[r²SCAN with HSE06 band edges] delafossite copper(I) gallium oxide in R-3m, No. 166, point defect O(i), growth conditions giving the lowest defect formation energy: defect formation energy of the +1 charge state for EF at the valence band edge = 0.85 eV, defect formation energy of the 0 charge state for EF at the valence band edge = 1.63 eV, defect formation energy of the -1 charge state for EF at the valence band edge = 3.51 eV, defect formation energy of the -2 charge state for EF at the valence band edge = 5.99 eV
[r²SCAN with HSE06 band edges] ordered ZnGeAs0.5P1.5 in C2, No. 5, point defect O(P), 2b position, fractional coordinates 0, 0.76, 0.5, optimal growth conditions for forming the defect: defect formation energy of the +1 charge state for EF at the valence band edge = 1.37 eV, defect formation energy of the 0 charge state for EF at the valence band edge = 2.34 eV, defect formation energy of the -1 charge state for EF at the valence band edge = 2.71 eV
[r²SCAN with HSE06 band edges] smithsonite (ZnCO3) in R-3c, Eu on Zn's site, in the growth that favours it most: defect formation energy of the +1 charge state for EF at the valence band edge = -1.64 eV, defect formation energy of the 0 charge state for EF at the valence band edge = 1.34 eV
[r²SCAN+rVV10 with HSE06 band edges] CdIn2GeAs4 in I-42m, No. 121, point defect In(Cd), growth conditions giving the lowest defect formation energy: defect formation energy of the +1 charge state for EF at the valence band edge = -0.25 eV, defect formation energy of the 0 charge state for EF at the valence band edge = 0.22 eV
[r²SCAN with HSE06 band edges] beta-tungsten silicide, point defect V(W), growth conditions giving the lowest defect formation energy: defect formation energy of the -4 charge state for EF at the valence band edge = 2.12 eV
[r²SCAN with HSE06 band edges] Cu3N in Pm-3m, Li on Cu's site, in equilibrium with the phases into which the crystal would decompose (remark: Its formation energy is below zero at every Fermi level, so either the crystal takes up this defect in bulk, or a competing phase that would limit it isn't listed): defect formation energy of the 0 charge state for EF at the valence band edge = -0.59 eV
[r²SCAN+rVV10 with HSE06 band edges] HgCd2Se2S in Cmc21, No. 36, point defect F(Se), growth conditions giving the lowest defect formation energy (remark: further charges may be stable): defect formation energy of the +1 charge state for EF at the valence band edge = 0.11 eV, defect formation energy of the -1 charge state for EF at the valence band edge = 2.47 eV
[r²SCAN with HSE06 band edges] Sr4Cu2O7 in P21/c, No. 14, point defect Li(Sr), Wyckoff position 4e at (0.29, 0.22, 0.21), chemical potentials fixed by the host's decomposition products: defect formation energy of the +1 charge state for EF at the valence band edge = 1.64 eV, defect formation energy of the -1 charge state for EF at the valence band edge = 2.95 eV